Computed values

We ran LDA on Bi$_{\mathrm{Te}}$ (site 2 of 3) in a sheet of Hf$_2$TaS$_3$Te$_3$ (1 in 9) (remark: doubtful) and found that its workfunction is 4.8 eV.
When the (101) face of Rh$_5$Pd [P4/mmm, no. 123] (10.4 Å film) is calculated with r2SCAN+SOC, the workfunction is 4.7 eV.
When the (100) surface of In2GaTe2Se [I4mm] (8.4 Å film) is calculated with HSE06, the workfunction is 4.6 eV.
We ran r2SCAN on the (11-20) surface of RuRh2Pd [R-3m] (9.4 Å film) and found that its workfunction is 4.6 eV.
When the (0001) surface of Ti6Bi2N [P-3m1] (14.4 Å film) is calculated with HISS, the workfunction is 4.0 eV.
When the (10$\bar{1}$0) face of SrPt$_2$Ge [P6$_3$/mmc, no. 194] (3.8 Å film) is calculated with r2SCAN, the workfunction is 4.5 eV.
We ran HSE06 on the (010) face of cobalt sulfarsenide [Pmn2$_1$, no. 31] (9.1 Å film) and found that its workfunction is 4.7 eV.
We ran r2SCAN on a (11$\bar{2}$0) thin film of LiYbPb (about 10 Å thick, with Au for the outermost Li) and found that its workfunction is 4.0 eV.